Computed values

Sr$_4$Cd$_2$As$_2$Se$_3$ [P-3m1], neutral V$_{Se}$, under selenium-rich conditions / r2SCAN+rVV10 / E$_f$ 5.2 eV
HfVAlC [P6$_3$mc], neutral Vac$_{C}$, under carbon-rich conditions / PBEsol / E$_f$ 3.0 eV
TlAgCd$_2$S$_4$ [Pmn2$_1$], neutral V$_{Ag}$, under silver-rich conditions / r2SCAN+rVV10 / E$_f$ 1.3 eV
Y$_2$HfS$_5$ [Pnma], neutral V$_{Hf}$, under hafnium-rich conditions / r2SCAN / E$_f$ 8.3 eV
Ca$_2$HfTiO$_6$ [P2$_1$/c], neutral V$_{O}$, under oxygen-rich conditions / r2SCAN+U / E$_f$ 6.8 eV
YIn$_2$(BO$_3$)$_3$ [C2/c], neutral V$_{O}$, under oxygen-rich conditions / HSE06 / E$_f$ 5.8 eV
MnHfO$_3$ [R3c], neutral V$_{O}$, under oxygen-rich conditions / r2SCANh / E$_f$ 6.5 eV
LaAg3Al4O12 [Im-3], neutral O vacancy, O-rich / r2SCAN / E$_f$ 2.6 eV
Ag$_2$Cd$_3$Br$_8$ [R-3m], neutral V$_{Br}$, under bromine-rich conditions / r2SCAN+rVV10 / E$_f$ 3.1 eV
K$_3$Ni$_2$TaO$_6$ [C2/m], neutral V$_{O}$, under oxygen-rich conditions / r2SCAN+U / E$_f$ 6.0 eV
Rb$_5$Ba$_3$WSb$_3$O$_{16}$ [P1], neutral V$_{O}$, under oxygen-rich conditions / r2SCAN / E$_f$ 2.2 eV
TlGdSe$_2$ [P6$_3$/mmc], neutral V$_{Se}$, under selenium-rich conditions / r2SCAN / E$_f$ 4.3 eV